{"compound": "Ta2NbVO10", "space_group": "Pm", "method": "PBEsol", "energy of mixing from TaNbO5 and TaVO5 in the P2/m structure [meV/atom]": 1.140, "highest zone-centre vibration of the computed cell [cm⁻¹]": 1010}